crystal; system; method; remark; result
near-interface trivalent carbon defect (C in place of a top-layer Si, bound to three C) in model 4 of the polar-face SiO2/4H-SiC stack; 0.9 Å into the 4H-SiC from interface 1, the Si face, (0001), of 4H-SiC against SiO2, total charge 0, reaction: among the atoms of C• + NH3, a step that breaks Si-N and forms C-N; LC-ωPBE; "one path at one site in one model; a more direct path may be much lower; not checked against measurements"; energy at the top of the minimum-energy path relative to the unreacted neutral dangling bond and isolated NH3 1.60 eV
Si2N2O on Si(001); Si dangling bond (backed by three Si, a centre of the Pb family) near the interface, 0.8 Å into the Si from interface 1, total charge 0, reaction: Si• + NH3 → Si-NH2 + H; LC-ωPBE; "one path at one site in one model; the bonds that change differ from those named; the released atom ends up bonded, not free; not checked against measurements"; energy at the top of the minimum-energy path relative to the unreacted neutral dangling bond and isolated NH3 1.76 eV
near-interface Si dangling bond with two O and one Si back-bonds at SiO2 on Si(001) (model 2); 0.9 Å into the amorphous SiO2 from interface 1, total charge 0, reaction: Si• + NH3 → Si-NH2 + H; r2SCAN+rVV10; "one path at one site in one model; the bonds that change differ from those named; the released atom ends up bonded, not free; not checked against measurements"; energy at the top of the minimum-energy path relative to the unreacted neutral dangling bond and isolated NH3 0.28 eV
trivalent Si center back-bonded to two Si atoms and one O atom near the Si(001)/HfO2 interface; 0.6 Å into the Si from interface 2, the lower (001) face of Si against HfO2, total charge 0, reaction: Si• + NH3 → Si-NH2 + H; r2SCAN+rVV10; "one path at one site in one model; the bonds that change differ from those named; the released atom ends up bonded, not free; not checked against measurements"; "energy at the top of the minimum-energy path relative to the unreacted neutral dangling bond and isolated NH3 -0.07 eV; ΔEFS vs. DB⁰ + NH3(g) -0.61 eV"